r2SCAN meta-GGA gives ScNb3B8 in P6/mmm an average volume per atom of 9.3 Å³ per atom.

r²SCAN+U+rVV10 gives MnVBr6 in R-3 a heat of formation of -0.89 eV per atom.

r²SCAN+U+rVV10 gives V3O5(OH) in Cm an energy relative to competing phases of -15 meV atom⁻¹.

DFT (PBE) gives LiBaGaF6 in F-43m a mass density of 4.22 g/cm^3, an energy relative to competing phases of 22 meV atom⁻¹ and an atomisation energy per atom of 4.58 eV per atom.

r2SCAN meta-GGA gives CdReF6 in R-3 an average volume per atom of 14.6 Å³ per atom.

r2SCAN meta-GGA gives MgPd4As2 in P42/mnm a mass density of 8.49 g/cm^3, an atomisation energy per atom of 3.85 eV per atom and a D(EF) of 0.25 per eV per atom.

PBEsol against the same mixture gives NaVSiO5 in C2/c (compare: mixture) a PBEsol energy relative to the mixture of competing phases of 76 meV atom⁻¹.

r2SCAN meta-GGA predicts that CsScSe2 in R-3m has a calculated band-gap energy of 1.68 eV.

r2SCAN meta-GGA gives LaZnSn in P63/mmc an average volume per atom of 26.4 Å³ per atom.

r2SCAN meta-GGA predicts that EuZr(BO3)2 in R-3 has a mass density of 4.92 g/cm^3, an energy relative to competing phases of 0 meV atom⁻¹ and an atomisation energy per atom of 6.87 eV per atom.

r2SCAN meta-GGA gives SrLaFeTcO6 in Pc an average volume per atom of 12.3 Å³ per atom.

r2SCAN meta-GGA gives 1T-IrTe2 (no spin) a heat of formation of -0.31 eV per atom.

r²SCAN+D4 gives IrTeBr in Pmmn a heat of formation of -0.32 eV per atom.

r2SCAN meta-GGA predicts that LiCoH3 in Pm-3m has a largest local moment of 0.89 μ_B, a magnetisation μ0M of 0.35 T and an absolute spin polarisation at the Fermi level of 100 %.

HSE06 hybrid DFT gives Ga2P3H3 in Cc a calculated band-gap energy of 2.67 eV.

r²SCAN+U+rVV10 predicts that VWCl6 in P2/m has a mass density of 3.93 g/cm^3 and an energy relative to competing phases of 6 meV atom⁻¹.